Simulation summary

Compound, Symmetry, Functional, Shear modulus [GPa], Young's modulus [GPa]
monoclinic Ta3Te4S2, C2/m, r2SCAN+D4, 22, 54
orthorhombic BaGa2B2O7, Cmcm, r2SCAN+rVV10, 35, 93